Computed values

Pt3BSi8P6 in P1, middle pair
functional: PBEsol
remark: doubtful: this method may have relaxed the cell to another structure than the given one
pair interaction energy (negative = attractive): 0.331 eV